First-principles data

Within LAK on r²SCAN geometries, an In atom (bonded to 6 O; to 5 O without the defect; 3.65 Å from the defect) at an O vacancy (charge +2; the missing O was bonded to 1 In and 3 Zn; nearest metals Zn at 1.9 Å, Zn at 2.4 Å, Zn at 2.4 Å, In at 2.6 Å and Zn at 3.1 Å) in amorphous In-Ga-Zn-O (In:Ga:Zn = 2:1:2) (remark: such values missed their lab check, which had only other elements; a learned potential made the glass) is found to have a C_Q(¹¹⁵In) of -335 MHz.

Within DD-PBE0 on HSE06 geometries, C on the O site adjacent to Zr on the Hf site (CO–ZrHf) in baddeleyite-type hafnium(IV) oxide (charge +3, spin 1/2, on the O site with 3 Hf at a mean 2.08 Å, about C1 symmetry, nucleus: C with 2 O at 1.38 to 1.40 Å, 2 Hf at 2.31 to 2.45 Å and 1 Zr at 2.63 Å, part of the defect and with the most spin) is found to have a ¹³C Fermi contact term a of 92.5 MHz, a dipolar part of the ¹³C hyperfine interaction, (A∥ − A_iso)/2 of 59.3 MHz and a Voronoi atomic spin population ρ of 0.542 electrons.

the gas-phase dissociation SnMe2(OMe)2 → SnMe2(OMe) + OCH3 was studied in CCSD(T)//ωB97X-D3(BJ) (remark: not checked against measurements), where its bond dissociation energy at 0 K equals 3.60 eV.

Within RPBE//rev-vdW-DF2, CH3CH(CH3)OH* → CH3CH(CH2)OH* + H* on ethylbenzene-precovered Mo(110) (1.7 molecules/nm²) (1.75 nm² cell, PhEt: ethylbenzene) (remark: the search may have missed a lower arrangement of the layer; any barrier to entering the layer is left out) is found to have a saddle-point energy with respect to the gaseous reactant of 1.14 eV.

the gas-phase formation of HfClF3 and HCl from HfCl2F2 and HF by protonolysis was studied in ωB97M-V//ωB97X-D3(BJ) (remark: this method missed its lab check on activation energies), where its enthalpy of activation at 298 K (singlet pathway, from separated reactants) equals -11.9 kJ/mol.

Within transition-state theory on HSE06//r²SCAN+rVV10 with r²SCAN+rVV10's prefactor, Sn₁ on bare wurtzite ZnO(10-10) (remark: the same calculation in r2SCAN+rVV10 missed its lab check on barriers; the adatom is metastable, as it's lower once it enters or rearranges the surface; assumes that the spin changes freely along the path) is found to have a per-path rate constant for hopping in the direction with the second-lowest barrier at 25 °C of 7.8e-11 s⁻¹, a per-path rate constant for hopping in the direction with the second-lowest barrier at 100 °C of 3.6e-06 s⁻¹, a per-path rate constant for hopping in the direction with the second-lowest barrier at 250 °C of 0.74 s⁻¹ and a per-path rate constant for hopping in the direction with the second-lowest barrier at 400 °C of 660 s⁻¹.

Within PBEsol, elemental iron in Im-3m, No. 229 ((123)[-1-11] shear loading, all other σ_ij = 0) is found to have a length of the most stretched Fe–Fe bond at 17.5% shear strain of 3.084 Å, a length of the most stretched Fe–Fe bond at 18.7% shear strain of 3.104 Å, a length of the most stretched Fe–Fe bond at 21% shear strain of 3.142 Å and a length of the most stretched Fe–Fe bond at 24.5% shear strain of 3.198 Å.

An O atom (bonded to 2 Ga and 2 Zn at 1.86 to 2.40 Å) in Ga-Zn-O in the amorphous phase (Ga:Zn at. ratio 1:2) (pristine, quenched model 3) was studied in LAK on r²SCAN geometries (remark: such values missed their lab check; a learned potential made the glass), where its NQCC C_Q for ¹⁷O equals 3.19 MHz.